Calculated properties

HSE06 hybrid DFT run on Si2CN4 [Aea2], Y on C's site finished: nearest-neighbour Y–N distance, charge state +3 = 2.31 Å, Δr(Y) from the lattice site, q = +3 = 2.26 Å, nearest-neighbour Y–N distance, charge state +2 = 2.18 Å, Δr(Y) from the lattice site, q = +2 = 2.44 Å, nearest-neighbour Y–N distance, charge state +1 = 2.14 Å, Δr(Y) from the lattice site, q = +1 = 2.33 Å